First-principles data

According to PET-OMat-S (machine-learned potential), TiRu5Al4 (No. 123) has a B0 of 196 GPa. At the MACE-MPA-0 (machine-learned potential) level, Cu2CdSnSTe3 (No. 8) shows a lowest q = 0 optical phonon frequency ν_opt (minus sign if imaginary) of 45.60 cm⁻¹. At the r²SCAN level, Cu2CdGeSe4 (No. 5) shows a total energy with respect to the I-42m-ordered phase of 13.82 meV atom⁻¹. At the HSE06 level, Pd6In2SnSb (No. 187) (remark: doubtful: it includes the strain energy of another functional's geometry) shows a formation energy of -0.59 eV/atom. At the PBEsol level, B3AlP4 (No. 38) (remark: without LO-TO splitting) shows a top zone-centre optical mode of 735 cm⁻¹. At the r²SCAN level, Ga2ZnN (No. 63) shows a formation energy of 0.14 eV/atom. According to RPA@r2SCAN, Ru2NiGeSi2 (No. 123) has a formation energy of -0.31 eV/atom. According to MACE-MPA-0 (machine-learned potential), Al4BP5 (I-4m2) has a volume of 18.9 A^3/atom.